Calculated properties

According to r2SCAN, CuAuBi2Te6 (space group Cm) (+2.4% uniaxial strain along [001], other dimensions held) has an energy relative to the unstrained cell of 4.106 meV/atom and a uniaxial stress, positive in tension of 1.573 GPa.
According to HSE06+D3, C6Br6 (space group P21/c) has a mean electron mass of 0.61 electron masses.
According to BLYP, Nb5W4 (space group I4/mmm) ((001) in-plane biaxial strain of -1.5%) has a density of states within about 0.2 eV of the Fermi level of 0.706 states/eV per atom.
At the LDA level, Ni2MoS2Se4 (space group P3m1) shows a reflectance at 589 nm of 40.76 %, a refractive index at 589 nm of 2.739, an extinction coefficient at 589 nm of 2.124, a refractive index at 193 nm of 1.587 and an extinction coefficient at 193 nm of 1.788.
According to r²SCAN+rVV10, Rh4AgCu (space group Amm2) has a density of states within about 0.2 eV of the Fermi level of 1.587 states/eV per atom.
At the r2SCAN level, ordered SrNi2Mg1.5Zn1.5 (space group Cmmm) shows a lattice constant a of 5.672 Å, a lattice constant b of 9.672 Å, a lattice constant c of 7.940 Å, a density of 5.178 g/cm³ and a mean distance to the nearest neighbour of 2.659 Å.
According to PBEsol, SrNiCuSi (space group P63mc) (+0.8% uniaxial strain along [11-20]) has a density of states within about 0.2 eV of the Fermi level of 0.449 states/eV per atom, an energy relative to the unstrained cell of 0.499 meV/atom and a uniaxial stress, positive in tension of 1.165 GPa.
At the MACE-MPA-0 (machine-learned potential) level, B2 CoFe shows an energy of formation of -0.06 eV per atom.
According to PET-MAD-S 1.6 (machine-learned potential), InAl2 (space group P-3m1) (remark: without LO-TO splitting) has a top optical phonon of 299 cm⁻¹.
At the SOGGA11 level, Fe4Co3Ni (space group I4/mmm) (remark: doubtful: it includes the strain energy of another functional's geometry) shows an energy of formation of 0.06 eV per atom.
At the optB88-vdW level, SiSb4Te7 (space group P-3m1) shows an energy of formation of -0.08 eV per atom.
According to PET-OMat-S (machine-learned potential), MnRu3Ga4 (space group P4/mmm) has a volume of 14.0 Å³ per atom.
At the B1WC level, Cs5AuO2S (space group P4/mmm) shows a computed band gap of 2.53 eV.
According to r2SCAN, SrPb2Te3 (space group P-3m1) has a mean electron mass of 0.20 electron masses.
According to PBEsol, In5SnBi2AsTe (space group P1) has a volume of 35.0 Å³ per atom.
At the PET-OMat-S (machine-learned potential) level, Ni2RhAl4 (space group R-3m) shows an elastic constant C44 of 84.67 GPa, a Poisson's ratio (Hill average) of 0.242, a longitudinal speed of sound in a polycrystal of 6.687 km/s, a transverse speed of sound in a polycrystal of 3.901 km/s and an elastic Debye temperature of 537.4 K.
According to MACE-MPA-0 (machine-learned potential), ordered Sc0.75Ga0.25N (space group P-6m2) has a volume of 13.0 Å³ per atom.
According to r2SCAN, Mn3Si2Te6 (space group P-31c) (remark: not the ground state) has a volume of 28.5 Å³ per atom.
According to PET-OMat-S (machine-learned potential), Pd5AuSb3 (space group P63/mcm) (2.5 GPa) has a volume of 17.9 Å³ per atom.
At the LDA level, TiRe2S4Se2 (space group P3m1) (at 4 GPa) shows a density of states within about 0.2 eV of the Fermi level of 0.667 states/eV per atom.
According to HSE06, ordered Zr0.5Ti0.5GeO4 (space group I-4) ((001) in-plane biaxial strain of +2.4%) has a lattice constant a of 4.884 Å, a lattice constant c of 10.19 Å, a density of 5.636 g/cm³, a mean distance to the nearest neighbour of 1.840 Å, a shortest distance from Zr to its first shell of neighbours of 2.145 Å and a longest distance from Zr to its first shell of neighbours of 2.252 Å.
At the PBEsol level, CaPdAgSn2 (space group F222) (ordered, space group F222) shows a volume of 23.1 Å³ per atom.
According to HSE06, Ag3Pd2Sn (space group C2) (7.5 GPa) has a density of states within about 0.2 eV of the Fermi level of 0.269 states/eV per atom.
According to LDA, Zr3AlO (space group Cmcm) ((001) in-plane biaxial strain of +1%) has a computed band gap of 0.00 eV.